pristine TiN(100), surface Ti atom (bonded to 5 N, and to Cl of the adsorbate; 0.1 Å below the adsorbate-free surface's top heavy atom; one of 4 alike) beside intact adsorbed SiCl4, coverage 0.86 × 10¹⁴ cm⁻² by r2SCAN ΔSCF on r2SCAN+rVV10 geometries (remark: its lab check passed, but had no case like this; at best metastable, as a reacted form is lower) → core-level Ti 2p3/2 binding-energy shift (relative to the substrate's own line) 0.03 eV, initial-state part of the Ti 2p3/2 shift (relative to the substrate's own line) 0.11 eV, final-state (screening) part of the Ti 2p3/2 shift (relative to the substrate's own line) -0.08 eV
bare (001) surface of C54-TiSi2, surface Ti atom (bonded to 8 Si, and to N of the adsorbate; level with the adsorbate-free surface's top heavy atom; one of 2 alike) beside intact adsorbed benzotriazole, coverage 0.64 × 10¹⁴ cm⁻² by RPBE ΔSCF on r2SCAN+rVV10 geometries (remark: its lab check passed, but had no case like this; the thin slab distorts; the surface is metastable, as it has a lower form) → core-level Ti 2p3/2 binding-energy shift (relative to the substrate's own line) 0.55 eV
bare anatase TiO2(101), surface Ti atom (bonded to 5 O, and to O of the adsorbate; 0.5 Å below the adsorbate-free surface's top heavy atom) beside the adsorbed product of the step MoO2Cl* → MoO2* + Cl* (earlier: MoO2Cl2 dissociates at its bond to Cl), coverage 0.86 per nm² by r2SCAN ΔSCF on r2SCAN+rVV10 geometries (remark: its lab check passed, but had no case like this; the product may have lower forms; less sure for a transition metal in a compound) → core-level Ti 2p3/2 binding-energy shift (relative to the substrate's own line) -0.07 eV, initial-state part of the Ti 2p3/2 shift (relative to the substrate's own line) -0.19 eV, final-state (screening) part of the Ti 2p3/2 shift (relative to the substrate's own line) 0.12 eV